[optB88-vdW] MgRuGa, (110)-cut slab, ~14 Å thick, outermost Ga replaced by Al: DOS within ~0.2 eV of EF = 0.529 states/eV per atom
[HSE] Mg14CuAl (#187), neutral aluminum antisite on the magnesium site (next to 1 Al, 1 Cu and 10 Mg), supercell size: 48 atoms: DOS within ~0.4 eV of EF = 0.301 states/eV per atom